First-principles data

formula & space group & theory & result \\
\hline
HfTi2Ni4As4 & Pm & r²SCAN & Hf-5d N(E$_F$) per eV per Hf atom 0.19; Ti-3d N(E$_F$) per eV per Ti atom 0.41; Ni-3d N(E$_F$) per eV per Ni atom 0.16; As-4s N(E$_F$) per eV per As atom 0.004; As-4p N(E$_F$) per eV per As atom 0.059 \\
Ir$_8$Mg$_3$Sc & P3m1 & r²SCAN & Sc-3d N(E$_F$) per eV per Sc atom 0.28; Ir-5d N(E$_F$) per eV per Ir atom 0.70 \\